Calculated properties

crystal  space group  system  functional  phonon frequency below which 50% of the heat is carried [1/cm]  phonon frequency below which 90% of the heat is carried [1/cm]
inverse spinel magnesium orthostannate  Imma  at 300 K  DFT-r2SCAN  75  215